Calculated properties

reaction IrCp(CO)2* + O* → IrCp(CO)* + CO2* on Ir(211) precovered with 7.7 O per nm², in-plane cell area 1.82 nm² by harmonic transition-state theory on r2SCAN+rVV10//rev-vdW-DF2 (remark: the same calculation in rev-vdW-DF2 missed its lab check on clean surfaces' barriers; an adsorbed state may be short-lived; the barrier may be too low, as DFT didn't follow the whole path; DFT didn't follow the whole path; may be too fast, as any rise to the separated fragments isn't counted) -> log10(k_f/s⁻¹) at 200 °C, per site at unit coverages -7.2, log10(k_f/s⁻¹) at 300 °C, per site at unit coverages -3.7, log10(k_f/s⁻¹) at 400 °C, per site at unit coverages -1.3
surface reaction H2O2(ads) → 2 OH(ads) on Rh(111) with 1.9 preadsorbed Cp ligands per nm², in-plane cell area 1.57 nm² by harmonic transition-state theory on rev-vdW-DF2 (remark: this method missed its lab check on clean surfaces' barriers) -> log10(k_f/s⁻¹) at 200 °C 12.9, log10(k_f/s⁻¹) at 300 °C 12.9, log10(k_f/s⁻¹) at 400 °C 12.9, log10(k_rev/s⁻¹) at 300 °C, per site at unit coverages -10.4
reaction Ru(acac)3* → Ru(CH3C(O)CC(CH3)O)(acac)2* + H* on Al-terminated RuAl(100) precovered with 1.9 CH3CH(CH2)CH3 per nm², 1.61 nm² cell, acac: acetylacetonate by harmonic transition-state theory on rev-vdW-DF2 (remark: this method missed its lab check on clean surfaces' barriers; may be too fast, as any rise to the separated fragments isn't counted) -> log10(k_f/s⁻¹) at 200 °C -9.0, log10(k_f/s⁻¹) at 300 °C -5.1, log10(k_f/s⁻¹) at 400 °C -2.3
dissociation of adsorbed CH3OH into adsorbed CH2OH and H on CH3-precovered Ru(0001) (5.9 CH3 per nm²), in-plane cell area 1.02 nm² by harmonic transition-state theory on optB88-vdW//rev-vdW-DF2 (remark: the same calculation in rev-vdW-DF2 missed its lab check on clean surfaces' barriers) -> log10(k_f/s⁻¹) at 200 °C 4.8, log10(k_f/s⁻¹) at 300 °C 6.1, log10(k_f/s⁻¹) at 400 °C 7.0, log10(k_rev/s⁻¹) at 300 °C, per site at unit coverages 4.1
SiCl4* → SiCl3* + Cl* on Co/Si-terminated CoSi(100) with 1.3 iPr-amd per nm², 1.56 nm² cell, iPr-amd: N,N'-diisopropylacetamidinate by harmonic transition-state theory on RPBE//rev-vdW-DF2 (remark: DFT didn't follow the whole path; may be too fast, as any rise to the separated fragments isn't counted; the reactant is unbound in this method, so this means little) -> log10(k_f/s⁻¹) at 200 °C 4.4, log10(k_f/s⁻¹) at 300 °C 5.8, log10(k_f/s⁻¹) at 400 °C 6.8
CH3OH* decomposition to CH2OH* and H* on the (110) face of molybdenum carrying 2.3 acetylacetonate groups per square nanometer, 1.75 nm² cell, acac: acetylacetonate by harmonic transition-state theory on r2SCAN+rVV10//rev-vdW-DF2 (remark: the same calculation in rev-vdW-DF2 missed its lab check on clean surfaces' barriers; the layer has a lower arrangement that the search missed; the barrier may be too high, as the path starts above the reactants' lowest state) -> log10(k_f/s⁻¹) at 200 °C 2.3, log10(k_f/s⁻¹) at 300 °C 4.1, log10(k_f/s⁻¹) at 400 °C 5.4, log10(k_rev/s⁻¹) at 300 °C, per site at unit coverages -0.1
Al(CH2CHCH2)I(a) → Al(CH2CHCH2)(a) + I(a) on the Al-terminated (100) face of NiAl by harmonic transition-state theory on optB88-vdW//rev-vdW-DF2 (remark: the same calculation in rev-vdW-DF2 missed its lab check on barriers) -> log10(k_f/s⁻¹) at 200 °C 11.6, log10(k_f/s⁻¹) at 300 °C 11.7, log10(k_f/s⁻¹) at 400 °C 11.8, log10(k_rev/s⁻¹) at 300 °C, per site at unit coverages 9.6
the reaction cyclo[C(CH2CH3)(SiI2)CHCHCHCH]* → (EtCp)* + SiI2* on Co/Si-terminated CoSi2(110) by harmonic transition-state theory on rev-vdW-DF2 (remark: this method missed its lab check on barriers) -> log10(k_f/s⁻¹) at 200 °C 6.5, log10(k_f/s⁻¹) at 300 °C 8.0, log10(k_f/s⁻¹) at 400 °C 9.0